Computed values

| Compound | Symmetry | Method | Remark | Lowest optical phonon at the zone centre (negative if imaginary) [cm⁻¹] |
|---|---|---|---|---|
| ordered Ta0.5Nb0.5 | P21/m | PBEsol | - | 91.91 |
| ordered In0.6Ga0.4P0.6As0.4 | Imm2 | PET-MAD-S 1.6 (machine-learned potential) | - | 47.43 |
| NaLaGa8 | C2/m | PBE | - | 33.92 |
| FeCo2Pt3 | P4/mmm | PBEsol | - | 68.95 |
| NbVN2 | P3m1 | MACE-MPA-0 (machine-learned potential) | doubtful: it relaxed to a cell whose proportions differ from the given one's by over 8% | 107.6 |
| PbCdTe2 | R-3m | PET-OMat-S (machine-learned potential) | - | 30.54 |
| ordered Ta0.5Nb0.5Ru | P4/mmm | MACE-MPA-0 (machine-learned potential) | - | 74.59 |
| Cr3Fe4 | C2/m | SevenNet-0 (machine-learned potential) | - | 60.80 |
| TiCrO4 | Cmmm | SevenNet-0 (machine-learned potential) | - | -108.6 |
| CdSnS2 | R3m | PET-OMat-S+D3(BJ) (machine-learned potential) | - | 23.74 |
| TiNbRu2 | P4/mmm | PBE | - | 135.0 |
| Cu2GaBSe4 | I-4 | PBEsol | - | 65.17 |
| K3GaP2 | C2/c | PBE | - | 14.64 |
| ordered W0.5Mo0.5Si2 | C2/m | PET-OMAD-S (machine-learned potential) | - | 156.2 |
| Nb2Cr2CN | P4mm | PBEsol | - | 151.5 |
| PtAgCu2 | Pmm2 | PBEsol | - | 94.07 |
| Ga2Al3P4As | Cm | PBEsol | - | 86.08 |
| Fe4Ni | I4/m | MACE-MPA-0 (machine-learned potential) | - | 163.0 |
| RuNiSi4 | P4/mmm | PBEsol | - | 131.4 |
| Ni3AuIn2 | I4mm | MACE-MPA-0 (machine-learned potential) | - | 47.83 |
| KAgO2 | P21/c | PBEsol | - | -65.60 |
| ordered Hf0.5Ti0.5S2 | Pc | PBE | - | 74.07 |
| RuPt4 | Immm | PET-OMat-S (machine-learned potential) | - | 74.21 |
| NiAgAl2 | R-3m | WC | - | 74.69 |
| ordered Cd0.4Hg0.6Se0.4Te0.6 | Cm | MACE-MPA-0 (machine-learned potential) | - | 24.33 |
| YScAlN3 | P3m1 | PET-MAD-S 1.6 (machine-learned potential) | - | 151.2 |
| Ti2TaAl3 | Pmmm | PBEsol | - | 72.15 |
| ordered Cd0.5Hg0.5S0.5Te0.5 | P3m1 | PBEsol | - | 24.07 |
| ordered Cd0.4Hg0.4Zn0.2Te | R3m | Stillinger-Weber (force field) | - | 23.98 |
| Cs2HF | R-3m | PBE | - | 37.42 |
| NbWO4 | Cmmm | PET-OMAD-S (machine-learned potential) | - | 127.7 |
| ordered Hf0.5Ti0.5C | P4/mmm | MACE-MPA-0 (machine-learned potential) | - | 196.6 |